{"compound": "wurtzite CdSe", "space_group": "P63mc, No. 186", "system": "Pd substituting for Cd (Pd(Cd))", "method": "r²SCAN+rVV10 with HSE06 band edges", "zero-phonon line (ZPL) for electron capture at q = +1 [eV]": 1.13, "E_rel (e⁻ capture at q = +1) [eV]": 0.24, "mean phonon energy Eph for capture of an electron by the +1 charge state [meV]": 18, "lower bound on the electron–phonon coupling strength (Huang–Rhys S) for electron capture at defect charge +1": 13.4, "classical ΔEb for nonradiative electron capture at charge +1 [eV]": 0.83, "luminescence band width at 300 K for capture of an electron by the defect with charge +1 [eV]": 0.27}
{"compound": "loss of one Br atom from adsorbed MoO2Br2 to the Mo(321) surface, leaving MoO2Br* and Br*, at a boron precoverage of 16.2 atoms per nm²", "system": "in-plane cell area 1.11 nm²", "method": "harmonic transition-state theory on r²SCAN+rVV10//rev-vdW-DF2", "remark": "the same calculation in rev-vdW-DF2 missed its lab check on clean surfaces' barriers; it may split as it lands; the search may have missed a lower arrangement of the layer; may be too fast, as any rise to the separated fragments isn't counted", "base-10 logarithm of the forward reaction rate constant in s⁻¹ at 200 °C": 9.0, "base-10 logarithm of the forward reaction rate constant in s⁻¹ at 300 °C": 9.6, "base-10 logarithm of the forward reaction rate constant in s⁻¹ at 400 °C": 10.1}
{"compound": "H/Ge(100)-(2×1) with H-Ge-Ge-H dimers", "system": "etch step (*Ge)2(*GeH)GeF + HCl(g) → (*Ge)2GeClF + *GeH2 (HCl breaking the Ge-Ge dimer bond), simulation cell of 1.28 nm²", "method": "r²SCAN+rVV10", "remark": "not checked against measurements", "adsorption energy of the pre-reaction complex (negative if exothermic) [eV]": -0.42}
{"compound": "low-density a-InGaZnO4 (4.75 g/cm³) with interstitial H", "system": "168-atom supercell, sample 2, EF at the CBM, referenced to ½H2", "method": "HSE06", "remark": "a learned potential made the glass; the activation energy is too high, to judge by measurements", "ΔEf(min) + ΔEm(long-range) for charge state +1 [eV]": 0.66}
{"compound": "Cu(100) (clean surface)", "system": "Cl atom (bonded to B, and to Cu of the surface; one of 2 alike) of intact adsorbed BCl3, areal coverage of 0.99 per square nanometer", "method": "RPBE ΔSCF on r²SCAN+rVV10 geometries", "remark": "its lab check passed, but had no case like this", "Cl 2p3/2 binding energy (referenced to the Fermi level, calibrated to one measured line) [eV]": 199.23}
{"compound": "HfO2(001) (monoclinic, aminated, 3.8 bridging NH2 + 3.8 bridging OH per nm²)", "system": "surface Hf atom (bonded to 5 O, and to O of the adsorbate; 1.4 Å below the adsorbate-free surface's top heavy atom) beside reacted CoCp(CO)2 (turned into C7H7CoNO2 (with NH2 from the slab, on Hf)), areal coverage of 0.95 per square nanometer", "method": "r²SCAN ΔSCF on r²SCAN+rVV10 geometries", "remark": "its lab check passed, but had no case like this; the surface is metastable, as it has a lower form; its calibration, in a metal, may not carry over; other products may be lower; less sure, as electrons probably drifted into a level that the hole pulls down; less sure for a transition metal in a compound", "BE(Hf 4f7/2) relative to E_vac of the surface prior to adsorption (single-line experimental calibration) [eV]": 20.75}
{"compound": "an extra Mo atom in silicon-rich hydrogenated amorphous silicon nitride (SiN:H) with 13% H", "system": "charge 0, mean over cells", "method": "DD-PBE0 on r²SCAN geometries", "remark": "not checked against measurements; the glass is a bond-switching model; a lower path may be missing", "diffusion barrier for 10 Å of travel starting at the global-minimum site [eV]": 3.60}
{"compound": "surface formed by adsorbing HCl on bare rutile GeO2(110) at an areal density of 2.8 nm⁻²", "system": "surface area of 1.07 nm² per cell", "method": "r²SCAN+rVV10", "remark": "sensitive to the slab's thickness", "mean net atomic charge (Bader) of added H with 1 O neighbors [e]": 0.64, "mean H-O bond distance for added H coordinated to 1 O [Å]": 0.985}
{"compound": "Bi_4/β-Si3N4(10-10), NH2 density 4.5 nm⁻², NH density 4.5 nm⁻²", "system": "adsorption only, no surface reaction", "method": "r²SCAN+rVV10", "remark": "this method missed its lab check", "E(heaped or upright) − E(flat-lying) [eV]": -1.21}
{"compound": "4H-CSi", "system": "complex of As substituting for Si and P substituting for Si (As(Si)–P(Si)), 4H structure, net charge 0, Cs-symmetric geometry", "method": "RPBE at r²SCAN's lattice", "remark": "the structure may be metastable in r2SCAN", "length of the shortest P–C bond at the defect center [Å]": 1.792}
{"compound": "zinc-blende GeSi", "space_group": "F-43m, No. 216", "system": "Tc substituting for Si (Tc(Si)), an ordered alloy, charge 0, spin 1/2, about D2d symmetry, nucleus: Si with 4 Ge at 2.40 to 2.41 Å, 3.93 Å from the atom with the most spin, mean of 8 alike", "method": "HSE06", "remark": "the isotropic part lacks core polarization", "²⁹Si A-tensor principal component of least magnitude [MHz]": -1.96, "middle principal silicon-29 HFC value by magnitude [MHz]": -2.21, "silicon-29 hyperfine interaction along the principal axis of strongest coupling [MHz]": -2.94}
{"compound": "Mg_2/SiO2(101) (α-cristobalite, 2.4 OSiMe3 nm⁻², 2.4 OH nm⁻²)", "system": "lowest-energy geometry found, no chemical reaction with the support", "method": "HSE06+D3(BJ)//r²SCAN+rVV10", "remark": "the same calculation in r2SCAN+rVV10 missed its lab check; an atom lies within the surface", "average energy per atom needed to remove all atoms of the cluster from the surface to vacuum as free atoms [eV]": 0.43}
{"compound": "CH3C(CH2)CH3(ads) → CH3C(CH2)CH2(ads) + H(ads) on Al-terminated Ni2Al3(10-11)", "method": "rev-vdW-DF2", "remark": "this method missed its lab check", "forward barrier Ea,fwd, referenced to the adsorbed reactant [eV]": 1.19, "energy of the activated complex relative to the reactant in the gas phase [eV]": -0.30}
{"compound": "CH2CHC adsorbate on the Si/Ti-terminated Ti5Si3(0001) facet", "method": "optB88-vdW//rev-vdW-DF2", "remark": "the same calculation in rev-vdW-DF2 missed its lab check; the program warned about an electronic state", "formation energy referenced to gas-phase CH4 and H2 [eV]": 2.06}
{"compound": "OH adsorbed on Ir(211) precovered with 1.6 (Cp) per nm²", "system": "1.82 nm² cell", "method": "rev-vdW-DF2", "remark": "this method missed its lab check on clean surfaces", "formation energy referenced to gas-phase H2O and H2 [eV]": -0.58}
{"compound": "O vacancy close to the SiO2/GaN interface for the two polar orientations of GaN", "system": "3.0 Å into the amorphous SiO2 from interface 1, the Ga face, (0001), of GaN against SiO2, total charge 0, reaction: Si-Si + H2O → Si-OH + H-Si", "method": "RPBE", "remark": "one path at one site in one model; may include a change elsewhere in the stack; not checked against measurements", "formation energy of the initial state from the neutral site and gas-phase H2O [eV]": 0.28, "transition-state energy, ETS, with the bare neutral site and H2O in the gas phase as the energy zero [eV]": 1.26, "energy of the final state with respect to the neutral site plus free H2O [eV]": -0.58}
{"compound": "Hf", "space_group": "P63/mmc, No. 194", "system": "brittle cleavage parallel to the (0001) crystallographic plane, interlayer spacing 2.52 Å at the cleavage plane", "method": "r²SCAN+rVV10 on r²SCAN geometries", "remark": "not checked against measurements; r2SCAN probably overstates the clean faces' magnetism", "relaxed cleavage energy (sum over both faces, 1×1 cell) [J/m^2]": 4.28, "rigid W_sep (both faces together, unrelaxed) [J/m^2]": 4.47, "critical stress σc for rigid cleavage, estimated at the r²SCAN peak-stress opening [GPa]": 22.5}
{"compound": "the reaction Al(C2H5)3* → Al(C2H5)2* + C2H5* on Al/Ni-terminated NiAl(110) precovered with 2.4 dmap per nm²", "system": "1.64 nm² cell, dmap: 1-dimethylamino-2-propoxide", "method": "harmonic transition-state theory on RPBE//rev-vdW-DF2", "remark": "the layer has a lower arrangement that the search missed; the saddle has no imaginary mode on a rigid slab; any barrier to entering the layer is left out; may be too fast, as any rise to the separated fragments isn't counted", "log10 of the unblocked reaction probability per gas-surface encounter at 300 °C (no blocking by the layer)": -25.4}
{"compound": "Ru", "space_group": "P63/mmc, No. 194", "system": "cleavage along a (0001) plane doped with Cu at Ru sites, copper sheet concentration 7.9/nm², equivalent to 1 in every 2 primitive planar cells, neutral supercell, split at an interlayer distance of 2.13 Å", "method": "r2SCAN", "remark": "r2SCAN probably overstates the clean faces' magnetism", "rigid decohesion energy at an opening of 2.2 Å [J/m^2]": 4.389, "rigid separation energy in the large-separation limit [J/m^2]": 4.803}
{"compound": "the reaction Al(CH3)2Cl* → Al(CH3)2* + Cl* on Rh(100)", "method": "harmonic transition-state theory on rev-vdW-DF2", "remark": "this method missed its lab check on barriers; it probably has a faster way to split", "base-10 logarithm of the forward reaction rate constant in s⁻¹ at 200 °C": 10.8, "base-10 logarithm of the forward reaction rate constant in s⁻¹ at 300 °C": 11.1, "base-10 logarithm of the forward reaction rate constant in s⁻¹ at 400 °C": 11.4, "log10 of the reverse rate coefficient in s⁻¹ per surface site at 300 °C, for unit coverages of the reacting species": 8.5, "log10 of the reactive sticking coefficient at 300 °C": 0.0}
{"compound": "the aqueous cleavage of the Si-Si bond of SiHF2-SiH3 (a cluster model of silicon) by OH⁻ with N(CH3)4⁺", "system": "3 further explicit waters, etchant at 1 mol/L, its parts already together, associative path", "method": "ωB97M-V/SMD//B3LYP-D4", "remark": "this method missed its lab check; no saddle was found, so a constrained structure stands in for it", "Gibbs free energy change at 25 °C from the separated reactants to transition state 1 (Si-O bond-forming step) [kJ mol⁻¹]": 26.3}
{"compound": "the aqueous reaction H3PO4 + Ge(OH)(OGeH3)3 → P(O)(OH)2(OGe(OH)(OGeH3)2) + GeH3(OH)", "system": "undissociated molecules at 1 mol/L in pure water, no explicit solvent", "method": "LC-ωPBE-D3(BJ)/SMD//B3LYP-D4", "remark": "checked against only a few measurements", "free-energy change ΔG from reactants to products at 25 °C [kJ mol⁻¹]": -5.3}
{"compound": "Si(100)-(2×1), with one Cl on each dimer atom", "system": "Al atom (in C6H18AlN3; bonded to 3 N, and to Cl of the surface) of reacted Al(NMe2)3 (turned into C6H18AlClN3 (with Cl from the slab, on Si)), coverage 0.85 per nm²", "method": "PBEsol ΔSCF on r²SCAN+rVV10 geometries", "remark": "its lab check passed, but had no case like this; its calibration, in a metal, may not carry over; other products may be lower", "BE(Al 2p3/2) relative to E_vac of the surface prior to adsorption (single-line experimental calibration) [eV]": 78.05}
{"compound": "bare (1-102)-oriented α-Al2O3 substrate", "system": "ordered monolayer of the carboxylic acid C7H6O2 (R-COOH → RCOO* + H*, R = phenyl, H* on a surface anion), 2-molecule cell, 4.11 molecules/nm²", "method": "optB88-vdW on rev-vdW-DF2 geometries", "remark": "this kind of calculation missed its lab check; such changes were mostly too negative", "vacuum level shift ΔE_vac on coating, excluding band bending [eV]": -2.01}